Simulation summary

Formula; Symmetry; System; Method; Remark; Result
H-covered Ge(001)-2×1, with its top layer of Si; -; "gain peak (mostly the antisymmetric stretch of H bonded to two Si) in the infrared difference spectrum (after less before, reacting groups only, field normal to the surface, 20 cm-1 line width) of the step H* + H* → H2(g) (with both atoms from the first of two neighbouring top atoms that aren't dimerised (SiH-H and SiH-H); each site atom also has an outer H), cell covering 2.6 square nanometres"; r2SCAN+rVV10; the product may have lower forms; harmonic frequency 1618 cm^-1
zinc oxide; -; carbon substituting for oxygen, charge -1, Cs symmetry, local vibrational mode: the 2nd highest of 3, mainly a stretch of Zn-C; DFT (r2SCAN); "its lab check passed, but had no case like this; may lie within the host's longitudinal optical band"; "harmonic vibrational frequency 610 cm^-1; harmonic wavenumber ν̃ with the defect's carbon-12 atom replaced by carbon-13 591 cm^-1"
clean Si(001)-2×1; -; band of the scissor of SiH2 bonded to two Ge (one mode per cell) at the reacting site after the step SiH2(g) → SiH2* (at neighbouring atoms of two dimers in one row (bare Ge and bare Ge)), 2.4 nm² cell; r2SCAN+rVV10; the product may have lower forms; "harmonic frequency 908 cm^-1; harmonic wavenumber after deuteration (H → D) 657 cm^-1"
hydroxylated m-HfO2(-111) (2.3 terminal OH and 2.3 μ-OH per nm²); -; "band of the symmetric C-H stretch of CH3 bonded to Si (the lower in wavenumber of 2 such; one mode per cell) at the reacting site after the step O-H* + SiMe2(NMe2)2 → O-SiMe2(NMe2)* + HNMe2, cell covering 1.3 square nanometres"; DFT (PBEsol); "such values missed their lab check in r2SCAN+rVV10; the product may have lower forms"; harmonic frequency 2892 cm^-1
alpha-quartz silica; -; hydrogen–hafnium complex (H_i–Hf_Si), charge -1, C1 symmetry, local vibrational mode: the highest of 4, mainly a stretch of Hf-H; HSE06 at r2SCAN's lattice; -; harmonic frequency calculated in the 72-atom host supercell with one k-point 1639 cm^-1
gallium arsenide; -; hydrogen–silicon complex (H_i–Si_As), charge 0, nearly C3v symmetry, local vibrational mode: the highest of 6, mainly a stretch of Si-H; DFT (r2SCAN); rough, as the stretch pulls hard on its neighbours; "harmonic vibrational frequency 2196 cm^-1; harmonic frequency calculated in the 64-atom host supercell with one k-point 2174 cm^-1; harmonic vibrational frequency of the deuterated defect (H → D) 1565 cm^-1"
pristine Ru(0001); -; "band of the in-plane vibration of H bonded to three Ru (the lower in wavenumber of 2 such; one mode per cell) at the reacting site before the step Et* + H* → C2H6 (earlier: C2H6 dissociates at a bond to H), cell covering 1.0 square nanometres"; DFT (PBEsol); such values missed their lab check in r2SCAN+rVV10; harmonic frequency 807 cm^-1
gaseous BHFCl; -; name: chlorofluoroborane; ωB97X-D3(BJ); -; "ω_1 (harmonic, 6 modes in ascending order) 397 cm^-1; ω_2 (harmonic, 6 modes in ascending order) 822 cm^-1; ω_3 (harmonic, 6 modes in ascending order) 861 cm^-1; ω_4 (harmonic, 6 modes in ascending order) 1103 cm^-1; ω_5 (harmonic, 6 modes in ascending order) 1325 cm^-1; ω_6 (harmonic, 6 modes in ascending order) 2705 cm^-1"
hydroxylated MgO(111), with 13.1 bridging OH per nm²; -; band of the O-H stretch of weakly hydrogen-bonded OH bonded to three Mg and Mo (2 modes per cell) at the reacting site after the step O-H* + MoO2Cl2 → O-MoO2Cl* + HCl, 0.9 nm² cell; DFT (PBEsol); "such values missed their lab check in r2SCAN+rVV10; the product may have lower forms"; intensity-weighted centroid of the harmonic frequencies 3617 cm^-1
anatase (titanium dioxide); -; interstitial hydrogen atom, charge +1, Cs symmetry, local vibrational mode: the 2nd highest of 2, a bend or wag of H across its bond to O; DFT (r2SCAN); may lie within the host's longitudinal optical band; "harmonic vibrational frequency 937 cm^-1; harmonic LVM frequency with one ¹⁶O located 0.98 Å from the defect H replaced by ¹⁸O 934 cm^-1"
hydroxylated α-Al2O3(0001) surface with 15.3 bridging OH groups per nm²; -; band of the O-H stretch of hydrogen-bonded OH bonded to two Al (one mode per cell) at the reacting site before the step O-H* + SiMe3Cl → O-SiMe3* + HCl, cell covering 1.4 square nanometres; DFT (PBEsol); such values missed their lab check in r2SCAN+rVV10; harmonic frequency 3403 cm^-1
gaseous IrI2⁻; -; triplet, anion of: iridium diiodide; ωB97X-D3(BJ); -; "ω_1 (harmonic, 4 modes in ascending order) 47 cm^-1; ω_2 (harmonic, 4 modes in ascending order) 47 cm^-1; ω_3 (harmonic, 4 modes in ascending order) 159 cm^-1; ω_4 (harmonic, 4 modes in ascending order) 218 cm^-1"
gaseous CFClBr⁻; -; singlet, anion of: bromochlorofluoromethyl radical; ωB97X-D3(BJ); -; "ω_1 (harmonic, 6 modes in ascending order) 160 cm^-1; ω_2 (harmonic, 6 modes in ascending order) 227 cm^-1; ω_3 (harmonic, 6 modes in ascending order) 351 cm^-1; ω_4 (harmonic, 6 modes in ascending order) 489 cm^-1; ω_5 (harmonic, 6 modes in ascending order) 575 cm^-1; ω_6 (harmonic, 6 modes in ascending order) 965 cm^-1"
gaseous MoF2⁺; -; quartet, cation of: molybdenum difluoride; ωB97X-D3(BJ); -; "ω_1 (harmonic, 3 modes in ascending order) 162 cm^-1; ω_2 (harmonic, 3 modes in ascending order) 775 cm^-1; ω_3 (harmonic, 3 modes in ascending order) 778 cm^-1"
stepped 4H-SiC(000-1) (bilayer steps, H-covered); -; "band of the Si-H stretch of SiH bonded to three C (2 modes per cell) at the reacting site before the step H* + H* → H2(g) (at two neighbouring atoms of a step's edge (Si-H and Si-H); with very narrow terraces), cell covering 2.6 square nanometres"; r2SCAN+rVV10; -; "intensity-weighted centroid of the harmonic frequencies 2137 cm^-1; ν_anh (Morse estimate) 2057 cm^-1; harmonic wavenumber after deuteration (H → D) 1537 cm^-1"
clean Si0.5Ge0.5(001)-2×1; -; band of the bend of SiH bonded to Ge and two Si (2 modes per cell) at the reacting site after the step AsH3(g) → AsH2* + H* (at the two atoms of one dimer (bare Si and bare Si)), cell covering 2.5 square nanometres; DFT (PBEsol); the product may have lower forms; intensity-weighted centroid of the harmonic frequencies 582 cm^-1
GaN(0001) covered by 3/4 ML OH + 1/4 ML H2O at Ga atop sites; -; "band of the torsion of OH2 bonded to Ga (the 2nd highest in wavenumber of 3 such; one mode per cell), cell covering 1.0 square nanometres"; r2SCAN+rVV10; the slab has an unscreened polarization field; "harmonic frequency 799 cm^-1; harmonic wavenumber after deuteration (H → D) 597 cm^-1"
gaseous RhO3; -; name: rhodium trioxide; ωB97X-D3(BJ); -; "ω_1 (harmonic, 6 modes in ascending order) 184 cm^-1; ω_2 (harmonic, 6 modes in ascending order) 237 cm^-1; ω_3 (harmonic, 6 modes in ascending order) 292 cm^-1; ω_4 (harmonic, 6 modes in ascending order) 676 cm^-1; ω_5 (harmonic, 6 modes in ascending order) 800 cm^-1; ω_6 (harmonic, 6 modes in ascending order) 862 cm^-1"
gaseous SiH2⁺; -; doublet, cation of: silylene; ωB97X-D3(BJ); -; "ω_1 (harmonic, 3 modes in ascending order) 915 cm^-1; ω_2 (harmonic, 3 modes in ascending order) 2198 cm^-1; ω_3 (harmonic, 3 modes in ascending order) 2271 cm^-1"
bare Cu(111); -; band of the up-and-down vibration of H bonded to three Cu (one mode per cell) at the reacting site after the step aniline → NHPh* + H* (aniline dissociates at a bond to H), 0.9 nm² cell; rev-vdW-DF2; "such values missed their lab check in r2SCAN+rVV10; the product may have lower forms"; harmonic frequency 1066 cm^-1
gaseous AlFCl; -; name: chlorofluoroaluminium; ωB97X-D3(BJ); -; "ω_1 (harmonic, 3 modes in ascending order) 190 cm^-1; ω_2 (harmonic, 3 modes in ascending order) 516 cm^-1; ω_3 (harmonic, 3 modes in ascending order) 836 cm^-1"
gaseous RuCl(CO)⁺; -; triplet, cation of: carbonylchlororuthenium; ωB97X-D3(BJ); -; "ω_1 (harmonic, 6 modes in ascending order) 113 cm^-1; ω_2 (harmonic, 6 modes in ascending order) 386 cm^-1; ω_3 (harmonic, 6 modes in ascending order) 449 cm^-1; ω_4 (harmonic, 6 modes in ascending order) 463 cm^-1; ω_5 (harmonic, 6 modes in ascending order) 473 cm^-1; ω_6 (harmonic, 6 modes in ascending order) 2270 cm^-1"
β-Si3N4(0001) with 6.0 NH2 and 6.0 NH per nm²; -; band of the symmetric N-H stretch of hydrogen-bonded NH2 bonded to Si (one mode per cell) at the reacting site after the step N-H* + MoCl5 → N-MoCl4* + HCl, 1.5 nm² cell; DFT (PBEsol); "such values missed their lab check in r2SCAN+rVV10; the product may have lower forms"; harmonic frequency 3314 cm^-1
gaseous GaF(OH); -; name: fluoro(hydroxo)gallium; ωB97X-D3(BJ); -; "ω_1 (harmonic, 6 modes in ascending order) 182 cm^-1; ω_2 (harmonic, 6 modes in ascending order) 329 cm^-1; ω_3 (harmonic, 6 modes in ascending order) 645 cm^-1; ω_4 (harmonic, 6 modes in ascending order) 679 cm^-1; ω_5 (harmonic, 6 modes in ascending order) 807 cm^-1; ω_6 (harmonic, 6 modes in ascending order) 3892 cm^-1"
AlN(10-10) fully covered with Al–NH2 and N–H groups (one adsorbate per top-layer Al or N); -; "band of the bend of NH bonded to three Al (the lower in wavenumber of 2 such; one mode per cell) at the reacting site before the step N-H* + Hf(NEtMe)4 → N-Hf(NEtMe)3* + HNEtMe, cell covering 0.9 square nanometres"; r2SCAN+rVV10; -; "harmonic frequency 953 cm^-1; harmonic wavenumber after deuteration (H → D) 769 cm^-1"
gaseous Ag(CO)⁻; -; singlet, in loosely held pieces, anion of: carbonylsilver; ωB97X-D3(BJ); -; "ω_1 (harmonic, 3 modes in ascending order) 26 cm^-1; ω_2 (harmonic, 3 modes in ascending order) 120 cm^-1; ω_3 (harmonic, 3 modes in ascending order) 2192 cm^-1"
monoclinic zirconia; -; interstitial carbon atom, charge +4, C1 symmetry, local vibrational mode: the 3rd highest of 4, mostly of atoms other than the defect's C; RPBE at r2SCAN's lattice; "its lab check passed, but had no case like this; the structure may be metastable in r2SCAN"; harmonic vibrational frequency 1061 cm^-1
molybdenite (molybdenum disulfide); P63/mmc, No. 194; hydrogen–chlorine complex (H_i–Cl_S), 2H polytype, at the measured lattice, charge 0, Cs symmetry, local vibrational mode: the 3rd highest of 5, a bend or wag of H across its bonds to Mo and Cl; RPBE; -; harmonic vibrational frequency 595 cm^-1